Simulation summary

Ni6Cu7Al intermetallic (Amm2), substitutional Zn impurity at the Ni site (Zn_Ni) (site 1 of 6), 8.33% Zn doping by DFT (r2SCAN) => lattice constant a 4.120 Å, lattice constant b 2.544 Å, lattice constant c 30.06 Å, mean distance from the doped site to its 12 nearest neighbours 2.547 Å, change in volume per atom 1.075 %
WMo3Se4Te4 (Pmm2) by r²SCAN+rVV10 => lattice constant a 3.427 Å, lattice constant b 13.78 Å, lattice constant c 5.914 Å
Heusler MnCo2Sn, substitutional Li impurity at the Sn site (Li_Sn), 1/8 substitution by DFT-PBEsol => lattice constant a 5.854 Å, mean distance from the doped site to its 8 nearest neighbours 2.460 Å, change in volume per atom -2.351 %
Y6CSe3S2 (C2/m) by DFT (r2SCAN) => lattice constant a 6.796 Å, lattice constant b 11.75 Å, lattice constant c 6.937 Å, density 5.366 g/cm³, mean distance to the nearest neighbour 2.648 Å, β of the conventional cell 109.0 °
Cd6STe5 (P3m1), substitutional Ga impurity at the Cd site (Ga_Cd) (site 4 of 6), 1/18 substitution by DFT (r2SCAN) => lattice constant a 4.554 Å, lattice constant c 22.36 Å, mean distance from the doped site to its 4 nearest neighbours 2.750 Å, change in volume per atom -0.178 %
cobalt(II) oxide (P6_3mc) by DFT-PBEsol (remark: not the ground state) => lattice constant a 2.696 Å, lattice constant c 5.857 Å, density 6.752 g/cm³, mean distance to the nearest neighbour 1.856 Å, shortest distance between two atoms 1.856 Å; vs experiment: CoO (rock salt, Fm-3m): density = 6.44 g/cm³ (303 K, X-ray density)
Pt2AgSe4 (platinum silver selenide) (I4_1/amd), substitutional Ir impurity at the Pt site (Ir_Pt), 1/8 substitution by DFT (r2SCAN) => lattice constant a 7.604 Å, lattice constant c 10.74 Å, mean distance from the doped site to its 6 nearest neighbours 2.500 Å, change in volume per atom -0.552 %
Mg2LaNbN4 (magnesium lanthanum niobium nitride) (Pmn2_1), substitutional Se impurity at the N site (Se_N) (site 3 of 3), 1/16 substitution by hybrid DFT (HSE06) => lattice constant a 7.350 Å, lattice constant b 6.075 Å, lattice constant c 5.577 Å, mean distance from the doped site to its 3 nearest neighbours 2.498 Å, change in volume per atom 4.182 %
Pb3TiSn2O9 (lead titanium tin oxide) (P3m1), substitutional Bi impurity at the Pb site (Bi_Pb) (site 3 of 3), 1/6 substitution by DFT (r2SCAN) => lattice constant a 5.766 Å, lattice constant c 7.120 Å, mean distance from the doped site to its 3 nearest neighbours 2.236 Å, change in volume per atom 2.449 %
SrPtGa intermetallic (P-6m2), substitutional Cd impurity at the Ga site (Cd_Ga), 1/8 substitution by DFT (r2SCAN) => lattice constant a 4.375 Å, lattice constant c 4.408 Å, mean distance from the doped site to its 3 nearest neighbours 2.708 Å, change in volume per atom 0.347 %
Ta2Ru intermetallic (P-3m1), substitutional Ti impurity at the Ta site (Ti_Ta) (next to 5 Ru and 3 Ta), 1/24 substitution by DFT (r2SCAN) => lattice constant a 4.521 Å, lattice constant c 5.511 Å, mean distance from the doped site to its 8 nearest neighbours 2.761 Å, change in volume per atom -0.297 %
2H-tungsten ditelluride, substitutional Ru impurity at the W site (Ru_W), 25% Ru doping by r²SCAN+rVV10 => lattice constant a 3.569 Å, lattice constant c 14.02 Å, mean distance from the doped site to its 6 nearest neighbours 2.647 Å, change in volume per atom 0.327 %